With r2SCAN+rVV10, we obtain for an isolated slab with 5 metal-atom layers built from bulk ferroelectric Pca21 Hf0.5Zr0.5O2 in the (111) orientation (polar axis c, Hf and Zr in alternate planes, with 4 HF taken up on each face per 45 Å² cell) (remark: not checked against measurements; some molecules are loosely bound and turn easily; sensitive to the arrangement of H; the k-mesh can miss a band edge) an ionization potential E_vac − E_VBM at the positively polarized surface of 5.12 eV, an ionisation energy at the polarisation's negative face of 8.35 eV, a P+ surface electron affinity of 1.80 eV, a depth of the conduction band minimum below the vacuum level of the negative polar face of 5.03 eV and a computed E_gap (counting any surface states) of 3.3 eV.